Simulation summary

Formula & Symmetry & System & Theory & Theoretical minimum direct band gap [eV] \\
\hline
Zn2MgSeTe2 & Imm2, no. 44 & -2.4% biaxial strain parallel to (001) & DFT (PBEsol) & 1.135 \\